formula  space group  case  functional  result
orthorhombic V3NbTa4C8  Pmm2  substitutional Ge on the C site (Ge_C) (site 4 of 6), 1 in 16  HISS  D(E) averaged from about 0.4 eV below to about 0.4 eV above EF 0.239 states/eV per atom
rhombohedral Ga2ZnAgSc4  R-3m  substitutional Ta on the Sc site (Ta_Sc) (8-fold site), 1 in 16  r2SCAN+D3(BJ)  D(E) averaged from about 0.4 eV below to about 0.4 eV above EF 0.634 states/eV per atom
hexagonal MoW2TaSe8  P-6m2  neutral Mo antisite on the W site (Mo_W), 36-atom cell  DFT-LDA  D(E) averaged from about 0.4 eV below to about 0.4 eV above EF 0.219 states/eV per atom
orthorhombic distrontium cuprate  Immm  substitutional Gd on the Sr site (Gd_Sr), 1 in 10  HSE  D(E) averaged from about 0.4 eV below to about 0.4 eV above EF 0.050 states/eV per atom; spin polarization P close to the Fermi level -86.38 %; cell spin magnetic moment 7 Bohr magnetons; maximum atom-resolved spin moment 6.946 Bohr magnetons
orthorhombic GaZnAuTi  Pmmm  -  r2SCAN+SOC  D(E) averaged from about 0.4 eV below to about 0.4 eV above EF 0.543 states/eV per atom
orthorhombic Al6NiRh3Co2  Immm  -  HSE  D(E) averaged from about 0.4 eV below to about 0.4 eV above EF 0.314 states/eV per atom
MoPt2-type Pt2W  -  substitutional Na on the W site (Na_W), 1 in 9  HSE  D(E) averaged from about 0.4 eV below to about 0.4 eV above EF 0.392 states/eV per atom
triclinic Al2ZnY8  P-1  substitutional La on the Y site (La_Y) (next to 2 Al, 10 Y and 1 Zn), 1 in 24  BLYP  D(E) averaged from about 0.4 eV below to about 0.4 eV above EF 1.116 states/eV per atom